1. [La(C2O4)2(H2O)4]− in water, dodecahedral, singlet, ligand bound by 4 carboxyl O; ligand, in any protonation state: oxalate: ωB97M-V/SMD//B3LYP-D4 with no outer waters IAO partial charge of La 1.66 e, mean intrinsic atomic orbital charge per oxalate ligand -1.59 e, IAO charge per coordinated H2O (avg.) 0.13 e, most positive H atomic charge (IAO) 0.425 e